Crystal, Space group, Case, Theory, Remark, Emission width at 0 K (electron capture at charge +4) [eV]
monoclinic HfO2, P21/c, "interstitial Mo, net spin 2 μB at charge +4 and 1 μB at charge +3", DD-r2SCAN, the spin is unsure; an unsure charge correction; such values missed their lab check, 0.50